* gaseous WCl4(NH2)⁻, triplet, anion of: amidotetrachlorotungsten: ωB97X-D3(BJ) largest Cl–W–N bond angle 118 degrees
* gaseous WCl3(NH2)⁻, quartet, anion of: amidotrichlorotungsten: ωB97X-D3(BJ) largest Cl–W–N bond angle 141 degrees